Simulation summary

crystal & method & W-I distance in the transition state (breaking bond) [Å] & magnitude of the transition state's imaginary frequency (rigid slab) [cm-1] & net Bader charge on the adsorbate in the transition state [e] & zero-point correction to the forward barrier [eV] \\
\hline
the reaction WI* → W* + I* on Si-terminated tetragonal WSi2(112) & rev-vdW-DF2 & 4.76 & 46 & -0.41 & -0.01 \\